CaLu2AlO (P4/mmm) was studied in GGA-PBEsol, where its volume per atom equals 19.5 A^3/atom.
ZrOsSn (P-62m) was studied in BEEF-vdW, where its near-Fermi-level density of states (DOS, window half-width ≈ 0.2 eV) equals 0.455 states/eV per atom.